We ran PET-OMat-S (machine-learned potential) on RbBa$_2$PCl$_2$ (P$\bar{6}$m2) (lattice fixed to that of CsBa$_2$PCl$_2$) (remark: without LO-TO splitting) and found that its highest-frequency Γ mode without LO–TO splitting is 305 cm^-1.

When Zn2Hg6SeSTe6 (R3m, #160) is calculated with Stillinger-Weber (force field) (remark: without LO-TO splitting), the highest-frequency Γ mode without LO–TO splitting is 378 cm^-1.